DFT results

ωB97M-V//ωB97X-D3(BJ) gives the gas-phase fragmentation [Al(O2CH)2]⁺ → [Al(O2CH)]⁺ + O2CH (remark: not checked against measurements) a dissociation energy at 0 K of 6.13 eV.
r2SCAN-D4//ωB97X-D3(BJ) gives the gas-phase dissociation Si(iPr)F3 → Si(iPr)F2 + F (remark: not checked against measurements) a bond dissociation energy (BDE) at 0 K of 6.86 eV.